{"compound": "Mg6Bi2PN", "space_group": "Fm-3m", "method": "r2SCAN+rVV10", "cell volume per atom [A^3/atom]": 19.8}